Formula; System; Theory; Ge–S nearest-neighbour bond length for charge +2 [Å]; Ge off-site displacement, q = +2 [Å]; Ge–S nearest-neighbour bond length for charge +1 [Å]; Ge off-site displacement, q = +1 [Å]; Ge–S nearest-neighbour bond length for charge 0 [Å]; Ge off-site displacement, q = 0 [Å]
sphalerite (zinc monosulfide); Ge atom occupying a Zn lattice site (GeZn); DD-RSH-CAM; 2.23; 0.01; 2.36; 0.06; 2.48; 0.41